r2SCAN+rVV10 gives NbW2Se2S3Cl in Pm a shear modulus of 36 GPa and a Young's modulus of 88 GPa.
DFT-r2SCAN gives Al₉Gd₄Lu₂NO₂₃Si in C2 a shear modulus of 112 GPa and a Young's modulus of 279 GPa.
DFT-r2SCAN predicts that GaIn₃Pd₃Rh in P4/nmm has a shear modulus of 29 GPa and a Young's modulus of 81 GPa.
DFT-r2SCAN gives Na6Ga3Al3Te4O24 in I-43d a shear modulus of 69 GPa and a Young's modulus of 173 GPa.